| crystal | space group | method | remark | mixing energy relative to Cd2SSe and Cd2STe in the P3m1 structure [meV atom⁻¹] |
|---|---|---|---|---|
| Cd6S3TeSe2 | P31m | LDA | doubtful: it includes the strain energy of another functional's geometry | -0.856 |
| Cd6S3Te2Se | #157 | HSE03 | doubtful: it includes the strain energy of another functional's geometry | -0.318 |